According to B3LYP-D4/C-PCM with no outer waters, aqueous [Pt(HSO4)(H2O)3]⁺ (square planar, singlet, ligand bound by 1 sulfuryl O, protonated at sulfuryl O; ligand, in any protonation state: sulfate) has a bond length from Pt to the sulfuryl O of the ligand of 2.033 Å, a d_min(Pt–OH2) of 2.040 Å and a longest Pt–OH2 bond length of 2.045 Å.